Simulation summary

We ran PET-MAD-S 1.6 (machine-learned potential) on PdV2AsS4 [P-3m1] and found that its volume per atom is 16.6 Å3/atom.